| Crystal | Symmetry | Case | Functional | Remark | γ_surf [J m-2] |
|---|---|---|---|---|---|
| Si2BP | I-42d | (211) surface | r2SCAN+rVV10 | may be polar | 2.0 |
| Zr2Ir | I4/mcm | (312) surface | r2SCAN | - | 1.9 |
| FeMoSi (101) | No. 62 | - | r2SCAN | - | 2.7 |
| Al2Pd2La (103) | No. 129 | - | r2SCAN | - | 1.2 |
| NiCo3 (10-10) | No. 194 | - | r2SCAN | - | 2.4 |
| TiNi4GeO8 (11-20) | No. 160 | - | r2SCAN | - | 1.2 |
| ordered Hf0.5Zr0.5O2 (10-2) | No. 4 | - | r2SCAN | - | 1.5 |
| zinc-blende MnTe (100) | - | - | r2SCAN | - | 0.4 |
| P2Cl4 (110) | No. 2 | - | r2SCAN+rVV10 | - | 0.1 |
| Al2Ta3Si4 (110) | No. 5 | - | r2SCAN | - | 2.2 |
| Ta2MgN3 (11-21) | No. 193 | - | r2SCAN | - | 2.6 |
| RuLuGe (10-12) | No. 189 | - | r2SCAN | - | 2.0 |
| V3N2 (11-23) | No. 167 | - | r2SCAN | - | 2.2 |
| PaZn3 | P63/mmc | (10-10) surface | r2SCAN | - | 1.3 |
| MnZn3Se4 (210) | No. 215 | - | r2SCAN | - | 0.7 |
| ZrGe | Pnma | (210) surface | r2SCAN | - | 1.2 |